r²SCAN gives Zr₄Co₄Ge₇ (space group I4/mmm) a partial DOS of Zr 4d states at EF per eV and Zr atom of 0.57, a partial DOS of Co 3d states at EF per eV and Co atom of 0.76, a partial DOS of Ge 4s states at EF per eV and Ge atom of 0.014 and a partial DOS of Ge 4p states at EF per eV and Ge atom of 0.13.

r²SCAN predicts that La₃Cu₂Zn (space group P4/mmm) has a partial DOS of La 5d states at EF per eV and La atom of 1.21, a partial DOS of La 4f states at EF per eV and La atom of 0.12, a partial DOS of Cu 3d states at EF per eV and Cu atom of 0.13 and a partial DOS of Zn 3d states at EF per eV and Zn atom of 0.028.

r²SCAN predicts that ZrPt3Zn2 (space group P-3m1) has a partial DOS of Zr 4d states at EF per eV and Zr atom of 0.61, a partial DOS of Pt 5d states at EF per eV and Pt atom of 0.20 and a partial DOS of Zn 3d states at EF per eV and Zn atom of 0.008.

r²SCAN gives Ta₄MnSi₃ (space group I4/mcm) a partial DOS of Ta 5d states at EF per eV and Ta atom of 0.39, a partial DOS of Mn 3d states at EF per eV and Mn atom of 0.43 and a partial DOS of Si 3p states at EF per eV and Si atom of 0.079.

r²SCAN gives Zr5Ge3P (space group P63/mcm) a partial DOS of Zr 4d states at EF per eV and Zr atom of 0.56, a partial DOS of Ge 4s states at EF per eV and Ge atom of 0.005, a partial DOS of Ge 4p states at EF per eV and Ge atom of 0.086 and a partial DOS of P 3p states at EF per eV and P atom of 0.19.

r²SCAN predicts that YMn₂Si (space group R3m) has a partial DOS of Y 4d states at EF per eV and Y atom of 0.37, a partial DOS of Mn 3d states at EF per eV and Mn atom of 0.54 and a partial DOS of Si 3p states at EF per eV and Si atom of 0.096.

r²SCAN gives Sr3HfRuO7 (space group I4mm) a partial DOS of Sr 4d states at EF per eV and Sr atom of 0.028, a partial DOS of Hf 5d states at EF per eV and Hf atom of 0.035, a partial DOS of Ru 4d states at EF per eV and Ru atom of 1.71 and a partial DOS of O 2p states at EF per eV and O atom of 0.11.

r²SCAN predicts that AgZn7Al4 (space group P-3m1) has a partial DOS of Ag 4d states at EF per eV and Ag atom of 0.031, a partial DOS of Zn 3d states at EF per eV and Zn atom of 0.008 and a partial DOS of Al 3p states at EF per eV and Al atom of 0.24.

r²SCAN gives Ca₆Pd₅Cu (space group Immm) a partial DOS of Ca 3d states at EF per eV and Ca atom of 0.22, a partial DOS of Pd 4d states at EF per eV and Pd atom of 0.090 and a partial DOS of Cu 3d states at EF per eV and Cu atom of 0.038.

r²SCAN predicts that Ag₂BiF₆ (space group Pmn2₁) has a partial DOS of Ag 4d states at EF per eV and Ag atom of 0.69, a partial DOS of Bi 6s states at EF per eV and Bi atom of 0.043, a partial DOS of Bi 6p states at EF per eV and Bi atom of 0.018 and a partial DOS of F 2p states at EF per eV and F atom of 0.11.

r²SCAN gives Pd₈Al₂Sn (space group Immm) a partial DOS of Pd 4d states at EF per eV and Pd atom of 0.21, a partial DOS of Al 3p states at EF per eV and Al atom of 0.31, a partial DOS of Sn 5s states at EF per eV and Sn atom of 0.090 and a partial DOS of Sn 5p states at EF per eV and Sn atom of 0.33.

r²SCAN predicts that LaIr2Ge4 (space group Pnma) has a partial DOS of La 5d states at EF per eV and La atom of 0.25, a partial DOS of La 4f states at EF per eV and La atom of 0.072, a partial DOS of Ir 5d states at EF per eV and Ir atom of 0.25, a partial DOS of Ge 4s states at EF per eV and Ge atom of 0.039 and a partial DOS of Ge 4p states at EF per eV and Ge atom of 0.20.

r²SCAN gives MgAg₄Ga₂ (space group Fddd) a partial DOS of Ag 4d states at EF per eV and Ag atom of 0.039, a partial DOS of Ga 4s states at EF per eV and Ga atom of 0.069 and a partial DOS of Ga 4p states at EF per eV and Ga atom of 0.36.

r²SCAN gives La3CoGa3Ge2 (space group P-62m) a partial DOS of Ge 4p states at EF per eV and Ge atom of 0.12.

r²SCAN predicts that TiV₂Au (space group Ama2) has a partial DOS of Ti 3d states at EF per eV and Ti atom of 0.63, a partial DOS of V 3d states at EF per eV and V atom of 1.14 and a partial DOS of Au 5d states at EF per eV and Au atom of 0.12.

r²SCAN+rVV10 gives ScGe₃Te₆ (space group P2₁/m) a partial DOS of Sc 3d states at EF per eV and Sc atom of 0.10, a partial DOS of Ge 4s states at EF per eV and Ge atom of 0.053, a partial DOS of Ge 4p states at EF per eV and Ge atom of 0.043, a partial DOS of Te 5s states at EF per eV and Te atom of 0.004 and a partial DOS of Te 5p states at EF per eV and Te atom of 0.18.